First-principles data

formula & system & functional & remark & apparent activation energy relative to the gas-phase reactant [eV] \\
\hline
Ru(acac)3* → Ru(CH$_3$C(O)CHC(CH$_2$)O)(acac)2* + H* on Ru(0001) & acac: acetylacetonate & r2SCAN+rVV10//rev-vdW-DF2 & the same calculation in rev-vdW-DF2 missed its lab check & -3.75 \\
the reaction NH3* → NH2* + H* on Mo(110) precovered with 12.5 CO per nm² & 1.12 nm² cell & rev-vdW-DF2 & this method missed its lab check on clean surfaces' barriers; any barrier to entering the layer is left out & 0.12 \\